Calculated properties

rhombohedral Sn₃GaAu₄Sb (R3m), wavelength: 633, thickness: 10 by PBEsol, from the optical spectrum → Drude plasma frequency 6.00 eV
SrIn3Sn2 (Cmmm) by r²SCAN, from the optical spectrum → Drude plasma frequency 6.40 eV
trigonal Tl₈Ca₂N (P3̄m1), wavelength: 633, thickness: 10 by r²SCAN+rVV10, from the optical spectrum → Drude plasma frequency 4.56 eV
cubic OsMgBa₂O₆ (Fm3̄m) by r²SCAN, from the optical spectrum → Drude plasma frequency 1.60 eV
Cr5B3 (I4/mcm) by r²SCAN, from the optical spectrum → Drude plasma frequency 4.58 eV
Ba4PtHg3 (Im-3m) by r²SCAN+rVV10, from the optical spectrum → Drude plasma frequency 4.64 eV
orthorhombic HfSc₂Se₄ (Cmmm), wavelength: 633, thickness: 200 by PBEsol, from the optical spectrum → Drude plasma frequency 4.25 eV
Pd3Tl2S2 (R-3m) by r²SCAN+rVV10, from the optical spectrum → Drude plasma frequency 2.93 eV
orthorhombic Ru₂YSiC (Cmcm) by r²SCAN, from the optical spectrum → Drude plasma frequency 3.46 eV
tetragonal Ni₂SrAs₂ (I4/mmm), wavelength: 633, thickness: 10 by PBEsol, from the optical spectrum → Drude plasma frequency 4.56 eV
hexagonal BiPtSr (P6̄m2) by r²SCAN+rVV10, from the optical spectrum → Drude plasma frequency 4.38 eV
cubic PdNiNb₆ (Pm3̄) by r²SCAN+rVV10, from the optical spectrum → Drude plasma frequency 3.11 eV